Task: estimate the r2SCAN, with faces that a learned potential relaxed and DFT didn't result for yavapaiite-type BaGe(PO4)2 (C2/m).
Answer: nanoparticle formation energy ΔEf at a size of 5 nm, using slab models relaxed only with a machine-learned interatomic potential -2.463 eV per atom